{"compound": "clean (10-10) surface of β-Si3N4", "system": "Cl atom (bonded to Si) of intact adsorbed SiH2Cl2, adsorption density 0.76 nm⁻²", "method": "PBEsol ΔSCF on r2SCAN+rVV10 geometries", "remark": "not checked against measurements; at best metastable, as a reacted form is lower", "Cl 2p3/2 BE shift (reference: Cl attached to Si in SiH2Cl2 vapor) [eV]": -0.25}
{"compound": "bare C54-TiSi2(001)", "system": "Cl atom (bonded to Ti of the surface; one of 2 alike) of reacted SiCl2 (split into Si (on Si and Ti) and 2 × Cl (on Ti)), coverage 0.64 per nm²", "method": "r2SCAN ΔSCF on r2SCAN+rVV10 geometries", "remark": "not checked against measurements; the thin slab distorts; the surface is metastable, as it has a lower form; other products may be lower", "BE(Cl 2p3/2) + Φ(adsorbate-free surface) − BE(Cl 2p3/2, Cl bonded to Si in SiCl2 gas) [eV]": -4.41, "Cl 2p3/2 BE shift, initial-state part (adsorbate-free surface WF added, reference: Cl bonded to Si in gas-phase SiCl2) [eV]": -1.75, "Cl 2p3/2 BE shift due to final-state effects, referenced to Cl bound to Si in SiCl2 vapor (WF of the adsorbate-free surface added to the BE) [eV]": -2.66}
{"compound": "bare NiSi(010), in the setting Pnma, whose b is the shortest axis", "system": "Cl atom (bonded to Si) of intact adsorbed SiCl2, coverage 0.89 per nm²", "method": "RPBE ΔSCF on r2SCAN+rVV10 geometries", "remark": "not checked against measurements; the thin slab distorts; the surface is metastable, as it has a lower form; at best metastable, as a reacted form is lower", "BE(Cl 2p3/2) + Φ(adsorbate-free surface) − BE(Cl 2p3/2, Cl bonded to Si in SiCl2 gas) [eV]": -2.37}
{"compound": "α-cristobalite-type SiO2(101) with a surface NH2 concentration of 4.9 × 10¹⁸ m⁻²", "system": "Cl atom (in Cl5Si2; bonded to Si; one of 5 alike) of the adsorbed product of the step N-H* + Si2Cl6 → N-Si(SiCl3)Cl2* + HCl (SiCl3 = trichlorosilyl), adsorption density 0.61 nm⁻²", "method": "HSE06 ΔSCF on r2SCAN+rVV10 geometries", "remark": "not checked against measurements; one of several forms of this termination; the surface is metastable, as it has a lower form; the product may have lower forms", "Cl 2p3/2 BE shift (reference: Cl attached to Si in Si2Cl6 vapor) [eV]": -1.54}
{"compound": "am-InGaZnO4 with a surface OH concentration of 6.9 per nm²", "system": "Cl atom (in ClH2OSi; bonded to Si; accepting an H bond from O) of the adsorbed product of the step O-SiHCl2* + H2O → O-SiHCl(OH)* + HCl (earlier: SiHCl3 binds at O-H and loses Cl as HCl), adsorption density 0.86 nm⁻²", "method": "PBEsol ΔSCF on r2SCAN+rVV10 geometries", "remark": "not checked against measurements; one small patch, and a learned potential made the glass; the surface is metastable, as it has a lower form; the product may have lower forms", "Cl 2p3/2 BE shift (reference: Cl attached to Si in SiHCl3 vapor) [eV]": -2.28}
{"compound": "hydroxylated monoclinic HfO2(-111) surface (2.3 terminal OH/nm², 2.3 bridging OH/nm²)", "system": "Cl atom (in Cl4W; bonded to W, and to Hf of the surface; Cl-W 2.44 Å, Cl-surface Hf 2.73 Å; one of 2 alike) of the adsorbed product of the step O-H* + WCl5 → O-WCl4* + HCl, adsorption density 0.76 nm⁻²", "method": "PBEsol ΔSCF on r2SCAN+rVV10 geometries", "remark": "not checked against measurements; the product may have lower forms", "Cl 2p3/2 BE shift (reference: Cl attached to H in HCl vapor) [eV]": -3.43}
{"compound": "Cu2O(111) (clean surface)", "system": "Cl atom (bonded to Cu of the surface) of reacted SiMe3Cl (split into C3H9Si (on Cu and O) and Cl (on Cu)), adsorption density 0.81 nm⁻²", "method": "r2SCAN ΔSCF on r2SCAN+rVV10 geometries", "remark": "not checked against measurements; another termination may be more stable; the surface is metastable, as it has a lower form; includes a rearrangement of the slab; other products may be lower", "core-level shift (CLS) of Cl 2p3/2 with respect to Cl bound to Si in the free chlorotrimethylsilane molecule [eV]": -2.20, "initial-state part of the Cl 2p3/2 shift (relative to Cl bonded to Si in gaseous SiMe3Cl) [eV]": 0.09, "final-state (screening) part of the Cl 2p3/2 shift (relative to Cl bonded to Si in gaseous SiMe3Cl) [eV]": -2.29}
{"compound": "pristine Ir(111)", "system": "Cl atom (bonded to Nb) of intact adsorbed NbCl5, adsorption density 0.98 nm⁻²", "method": "PBEsol ΔSCF on r2SCAN+rVV10 geometries", "remark": "not checked against measurements; a charge-transfer final state, so the main line may lie higher", "ΔEB(Cl 2p3/2) + Φ(adsorbate-free surface), relative to the average over 5 Cl bonded to Nb in gaseous NbCl5 [eV]": -2.42}
{"compound": "bare Co(0001)", "system": "Cl atom (bonded to 3 Co of the surface) of the adsorbed product of the step WCl5 → WCl4* + Cl*, coverage 1.19 per nm²", "method": "PBEsol ΔSCF on r2SCAN+rVV10 geometries", "remark": "not checked against measurements; the program warned about the relaxation's electronic state; the product may have lower forms", "BE(Cl 2p3/2) + Φ(adsorbate-free surface) − BE(Cl 2p3/2, Cl bonded to H in HCl gas) [eV]": -3.63}
{"compound": "MgO(100) (clean surface)", "system": "Cl atom (in Cl3Si; bonded to Si; Cl-Si 2.11 Å) of the adsorbed product of the step Si2Cl6 → SiCl3* + SiCl3* (SiCl3 = trichlorosilyl), adsorption density 0.71 nm⁻²", "method": "PBEsol ΔSCF on r2SCAN+rVV10 geometries", "remark": "not checked against measurements; the product may have lower forms", "Cl 2p3/2 BE shift (reference: Cl attached to Si in Si2Cl6 vapor) [eV]": -3.37}
{"compound": "bare anatase TiO2(101)", "system": "Cl atom (in Cl3Si; bonded to Si, and to Ti of the surface; one of 2 alike) of reacted SiCl4 (split into Cl3Si (on O and Ti) and Cl (on Ti)), coverage 0.86 per nm²", "method": "r2SCAN ΔSCF on r2SCAN+rVV10 geometries", "remark": "not checked against measurements; other products may be lower", "Cl 2p3/2 BE shift (reference: Cl attached to Si in SiCl4 vapor) [eV]": -1.10, "Cl 2p3/2 binding-energy shift excluding final-state relaxation, relative to Cl bound to Si in gaseous SiCl4 [eV]": 0.32, "final-state contribution to the Cl 2p3/2 core-level shift relative to Cl bonded to Si in gas-phase SiCl4 [eV]": -1.42}
{"compound": "bare NiAl(110)", "system": "Cl atom (bonded to W, and to Al of the surface; Cl-W 2.43 Å, Cl-surface Al 2.34 Å; one of 2 alike) of intact adsorbed WOCl4, coverage 1.08 per nm²", "method": "PBEsol ΔSCF on r2SCAN+rVV10 geometries", "remark": "not checked against measurements; partly dissociated, with a bond stretched by over 18%", "BE(Cl 2p3/2) + Φ(adsorbate-free surface) − BE(Cl 2p3/2, Cl bonded to W in WOCl4 gas) [eV]": -2.20}
{"compound": "Ru(0001) slab with an ordered (2×2) overlayer of O adatoms in threefold hcp positions (¼ monolayer)", "system": "Cl atom (bonded to Nb, and to Ru of the surface; one of 2 alike) of intact adsorbed NbCl5, adsorption density 0.99 nm⁻²", "method": "r2SCAN ΔSCF on r2SCAN+rVV10 geometries", "remark": "not checked against measurements", "ΔEB(Cl 2p3/2) + Φ(adsorbate-free surface), relative to the average over 5 Cl bonded to Nb in gaseous NbCl5 [eV]": -2.09, "initial-state part of the Cl 2p3/2 shift (relative to Cl bonded to Nb in gaseous NbCl5, a mean over 5 such atoms, after adding the adsorbate-free surface's work function) [eV]": 0.18, "final-state (screening) part of the Cl 2p3/2 shift (relative to Cl bonded to Nb in gaseous NbCl5, a mean over 5 such atoms, after adding the adsorbate-free surface's work function) [eV]": -2.27}